DFT results

At the r²SCAN level, TaFe2 (Fd-3m) (remark: doubtful) shows a ΔHf of -0.07 eV per atom. When TaFe2 (P63/mmc) is measured, the formation enthalpy is -13.8 kcal/mol, or -0.199 eV/atom (298 K). According to DFT-LDA, SnHfSSe3 (P3m1) (remark: doubtful: it includes the strain energy of another functional's geometry) has a ΔHf of -0.96 eV per atom. According to r²SCAN, tetragonal AuBr₆Cs₂Sb (P4/mmm) has a ΔHf of -1.21 eV per atom. According to SevenNet-l3i5 (machine-learned potential), trigonal HfN₃WZr (P3m1) has a ΔHf of -1.14 eV per atom. At the r²SCAN level, rhombohedral BiBrHg₂ (R-3m) shows a ΔHf of -0.13 eV per atom. According to SevenNet-0 (machine-learned potential), orthorhombic CoHfMn (Imma) (remark: not the ground state) has a ΔHf of -0.32 eV per atom. At the MACE-MPA-0 (machine-learned potential) level, rhombohedral B₄Ga₃O₁₂Sc (R32) shows a ΔHf of -2.47 eV per atom. According to r²SCAN, trigonal CCr₂N₂Nb (P3m1) has a ΔHf of -0.43 eV per atom. At the PET-OMat-S (machine-learned potential) level, monoclinic ordered InSe₀.₅S₀.₅ (Cm) (Cm ordering, 50% unlike pairs) (remark: doubtful: it includes the strain energy of another functional's geometry) shows a ΔHf of -0.52 eV per atom. At the PET-OMat-S (machine-learned potential) level, TaVN2 (P4/mmm) shows a ΔHf of -1.02 eV per atom. At the LAK level, trigonal ordered Zr₅Al₀.₅Ga₀.₅Sn₃ (P-31m) (remark: doubtful: it includes the strain energy of another functional's geometry) shows a ΔHf of -0.58 eV per atom. At the PBE+D3(BJ) level, trigonal PtS₂Se₂Zr (P-3m1) shows a ΔHf of -0.89 eV per atom. According to GGA-PBEsol, hexagonal HfMoN₂ (P-6) has a ΔHf of -1.24 eV per atom. At the PET-OMAD-S (machine-learned potential) level, trigonal AlHSiSr (P3m1) shows a ΔHf of -0.47 eV per atom. According to r2SCAN+rVV10, orthorhombic ordered W₀.₂₅Mo₀.₇₅S₂ (Pmm2) (remark: doubtful: it includes the strain energy of another functional's geometry) has a ΔHf of -1.03 eV per atom. At the PET-OMAD-S (machine-learned potential) level, In5ScN6 (Cm) shows a ΔHf of -0.30 eV per atom. According to PET-MAD-S 1.6 (machine-learned potential), trigonal AlGaN₃Sc (P3m1) has a ΔHf of -1.26 eV per atom. At the r²SCAN level, Ge2Sc2Te5 (P-3m1) (remark: doubtful: it includes the strain energy of another functional's geometry) shows a ΔHf of -0.76 eV per atom. At the GGA-PBEsol level, CGeSi14 (P-4m2) shows a ΔHf of 0.08 eV per atom. At the PET-OMAD-S (machine-learned potential) level, stannite Cu2CdGeSe4 (I-42m) shows a ΔHf of -0.32 eV per atom. According to SevenNet-l3i5 (machine-learned potential), monoclinic ordered Ge₀.₅Si₀.₅O₂ (C2) has a ΔHf of -2.20 eV per atom. At the GGA-PBEsol level, hexagonal In₂O₆SiZn (P-6m2) shows a ΔHf of -1.71 eV per atom. At the RPBE level, tetragonal N₂ScY (P4/mmm) shows a ΔHf of -1.57 eV per atom. According to GGA-PBE, HfTiC2 (P4/mmm) has a ΔHf of -0.89 eV per atom.